{"compound": "Ta2Ba3LiO9", "space_group": "P-3m1", "method": "DFT-HSE06", "density of states N(E) averaged over approximately E_F ± 0.4 eV [states/eV per atom]": 0.502}